First-principles data

Si(100)-(2×1):Cl with one Cl per dimer atom, etch step (*Si)2(*SiCl)SnCl + HCl(g) → (*Si)2SnCl2 + *SiHCl (HCl breaking the Sn-Si dimer bond; Sn in place of the reacting Si atom), cell area 1.18 nm²; HSE06-D3(BJ)//r2SCAN+rVV10 (remark: r2SCAN+rVV10 missed its lab check on barriers); energy barrier from the adsorbed reactants to the transition state 1.77 eV; E_TS (relative to separated reactants) 1.56 eV; reverse activation energy 1.36 eV
α-quartz SiO2(0001) with 9.7 geminal silanols per nm², etch step (*O)2Si(OH)2 + H3PO4(g) → (*O)Si(OH)2(OPO(OH)2) + *OH (H3PO4 breaking the Si-O back bond), 1.44 nm² cell; rev-vdW-DF2//r2SCAN+rVV10 (remark: r2SCAN+rVV10 missed its lab check on barriers); energy barrier from the adsorbed reactants to the transition state 1.86 eV; E_TS (relative to separated reactants) 0.90 eV; reverse activation energy 0.77 eV